Within LAK on r2SCAN geometries, V-substituted SnO2 (P42/mnm, Sn-site dopant fraction x = 4.17%, N_V = 1.1×10²¹ cm⁻³) (periodic array of neutral dopants, at the undoped r2SCAN lattice, no spin-orbit coupling) (remark: not checked against measurements) is found to have a mean energy of the lowest minority-spin V d level in the conduction band (above the valence band edge) of 3.21 eV, a bottom of the lowest minority-spin V d level in the conduction band (above the valence band edge) of 3.09 eV, a top of the lowest minority-spin V d level in the conduction band (above the valence band edge) of 3.31 eV, a filling of the lowest minority-spin V d level in the conduction band of 0.0 % and a share on V of the lowest minority-spin V d level in the conduction band of 85 %.